Simulation summary

PBEsol predicts that Pt₂SSe₃ [Cm] has a shortest distance between two atoms of 2.404 Å. PBE gives Ta₄WTiC₆ [C2/m] a shortest distance between two atoms of 2.197 Å. PBE predicts that CoAl₆ [C2/m] has a shortest distance between two atoms of 2.525 Å. PBEsol predicts that InScO3 [C2/m] has a shortest distance between two atoms of 1.985 Å. PBEsol gives hafnium zirconate (HfZrO₄) [P2₁] a shortest distance between two atoms of 2.031 Å. PBEsol gives OsSbSe [P21/c] a shortest distance between two atoms of 2.446 Å. r²SCAN gives B₃Al₂As₅ [C2] a shortest distance between two atoms of 2.098 Å. r²SCAN gives zirconium titanate (ZrTiO₄) [P2₁] a shortest distance between two atoms of 1.879 Å. LDA predicts that lutetium orthotantalate (LuTaO₄) [Pc] has a shortest distance between two atoms of 1.886 Å. PBE gives Mg4ZnS5 [C2/m] a shortest distance between two atoms of 2.573 Å. PBEsol gives Ga₂Al₂SiO₈ [C2/m] a shortest distance between two atoms of 1.729 Å. PBE gives Pt₄GeSi [C2/m] a shortest distance between two atoms of 2.471 Å. PBE gives FeMoGe₂ [P2₁] a shortest distance between two atoms of 2.412 Å. PBE gives the (001) fcc indium metal surface (9.6 Å thick film) (remark: doubtful) a shortest distance between two atoms of 3.364 Å. PBEsol gives CsBSe3 [P21/c] a shortest distance between two atoms of 2.038 Å. r²SCAN predicts that W₂MoGe₂Si₄ [C2/m] has a shortest distance between two atoms of 2.569 Å. r²SCAN predicts that CuInSeS [Cc] has a shortest distance between two atoms of 2.285 Å. PBEsol predicts that baddeleyite titania has a shortest distance between two atoms of 1.868 Å. PBEsol gives RhCoPt₂ [C2/m] a shortest distance between two atoms of 2.653 Å. LDA gives WTi₅C₆ [C2/m] a shortest distance between two atoms of 2.118 Å. PBE predicts that La2ScInO6 [P21/c] has a shortest distance between two atoms of 2.122 Å. PBE gives FeNi6 [C2/m] a shortest distance between two atoms of 2.486 Å. PBEsol gives Pt₃Pd₂ [C2/m] a shortest distance between two atoms of 2.728 Å. r²SCAN gives Al3NPSb [Cm] a shortest distance between two atoms of 1.897 Å. PBE predicts that alpha-Bi2Pd [C2/m] has a shortest distance between two atoms of 2.882 Å. PBE gives the (110) surface of cubic CsO4Cl [F-43m] (5.7 Å film) a shortest distance between two atoms of 1.456 Å. PBE predicts that TiW₄ [C2/m] has a shortest distance between two atoms of 2.727 Å. r²SCAN predicts that Sc2O3 [C2/m] has a shortest distance between two atoms of 1.998 Å. PBE predicts that TiGeSi [C2/c] has a shortest distance between two atoms of 2.580 Å. PBE predicts that NbMo5 [P2/m] has a shortest distance between two atoms of 2.699 Å. r²SCAN gives RuRh [C2/m] a shortest distance between two atoms of 2.638 Å. PBEsol gives TiTaGe₂Si₂ [C2] a shortest distance between two atoms of 2.549 Å.